ZnCd3S4 (Pm), +0.5% biaxial strain parallel to (001)
functional: PBEsol
cell parameter a: 7.045 Å
cell parameter along the b axis: 4.042 Å
cell length c: 13.36 Å
crystallographic density Dx: 4.702 g/cm^3
average distance from each atom to its closest neighbor: 2.438 Å
min. Cd–1NN distance: 2.498 Å

AlPN2, 2D slab
functional: PBE
cell parameter a: 2.913 Å
cell parameter along the b axis: 5.194 Å
average distance from each atom to its closest neighbor: 1.724 Å
vertical distance between the top and bottom atoms: 3.594 Å
min. P–1NN distance: 1.647 Å
longest center-to-vertex distance in the P coordination polyhedron: 1.776 Å

Cs2CuF6 (Fm-3m)
functional: PBEsol
cell parameter a: 8.851 Å
crystallographic density Dx: 4.248 g/cm^3
average distance from each atom to its closest neighbor: 2.131 Å
min. F–1NN distance: 1.840 Å
longest center-to-vertex distance in the F coordination polyhedron: 1.840 Å
experimental value: a = 8.876 Å (K2PtCl6 type)

B6N5P (Cm)
functional: rev-vdW-DF2
cell parameter a: 13.14 Å
cell parameter along the b axis: 2.575 Å
cell length c: 8.395 Å
crystallographic density Dx: 2.118 g/cm^3
average distance from each atom to its closest neighbor: 1.483 Å
cell angle beta (conventional cell): 113.7 °

PdPtNi2Si4 (Pm), +3% uniaxial strain along [010]
functional: r2SCAN
cell parameter a: 5.324 Å
cell parameter along the b axis: 3.545 Å
cell length c: 5.768 Å
crystallographic density Dx: 8.102 g/cm^3
average distance from each atom to its closest neighbor: 2.348 Å
min. Si–1NN distance: 2.338 Å

PbGa2MgO6 (R-3), 3 GPa
functional: r2SCAN
cell parameter a: 5.250 Å
cell length c: 14.46 Å
crystallographic density Dx: 6.742 g/cm^3
average distance from each atom to its closest neighbor: 1.962 Å
average distance from the Mg site to its 6 nearest neighbors: 2.078 Å

NbO2 (I41/a)
functional: PBE
cell parameter a: 9.721 Å
cell length c: 6.043 Å
crystallographic density Dx: 5.811 g/cm^3
average distance from each atom to its closest neighbor: 1.959 Å
experimental value: NbO2 (tetragonal, I41/a): density = 5.9 g/cm³ (theoretical density)

MnBaRbO3 (Cmce)
functional: PBE+U
cell parameter a: 6.019 Å
cell parameter along the b axis: 11.67 Å
cell length c: 13.13 Å